## ordered Mg₀.₂₅Hg₀.₅Zn₀.₂₅Te in P4̄m2, -0.5% [001] uniaxial strain
HSE06 results
theoretical minimum direct band gap: 1.136 eV
mh* (harmonic average over directions): 0.191 m_0
E_strain: 0.073 meV atom⁻¹
tension-positive uniaxial stress: -0.140 GPa

## lanthanum yttrium oxide in Imma
B1WC results
theoretical minimum direct band gap: 5.085 eV

## MgHg2Te3 in Imm2
HSE06 results
theoretical minimum direct band gap: 1.029 eV

## Y₃Lu₃Ta₂O₁₄ in C2
HSE06@PBE results
theoretical minimum direct band gap: 5.716 eV

## C₄H₆N₁₀ in P2₁/c
HSE06+D3(BJ) results
theoretical minimum direct band gap: 2.369 eV

## ordered Mg₀.₂Cd₀.₈S₀.₈Te₀.₂ in I4̄m2
HSE06 results
theoretical minimum direct band gap: 1.624 eV

## TiSi₄C₅ in R3m, -1% [11̄00] uniaxial strain
PBEsol results
theoretical minimum direct band gap: 1.215 eV

## Ca₂N₂S in C2/c
HSE06 results
remark: doubtful
theoretical minimum direct band gap: 0.721 eV